Calculated properties

| Crystal | Space group | Case | Method | Result |
|---|---|---|---|---|
| triclinic Sn₈CrZn₇Cu₁₆Se₂₄S₈ | P1, triclinic | - | r2SCAN | volume 22 Å³/atom |
| hexagonal GaHfPd₂ | P6₃/mmc, hexagonal | (11-20)-oriented surface | r2SCAN | vacuum work function 4.5 eV |